DFT results

Q: What does r2SCAN meta-GGA give for the (100) surface of Sr2Cu [I4/mcm] (11.4 Å film) (remark: doubtful: the cells may differ in a second way, such as a distortion that only some of them made, so their differences needn't come from the stated change)?
A: The work function Φ is 2.45 eV.

Q: What does r2SCAN meta-GGA give for BaAuGa$_{2}$ (11-20) [R-3m] (6.6-Å-thick slab)?
A: The work function Φ is 3.17 eV.